lutetium oxyselenide (Lu2O2Se) (P63/mmc, no. 194) was studied in r2SCAN, where its lattice constant a equals 3.739 Å and its lattice constant c equals 13.39 Å.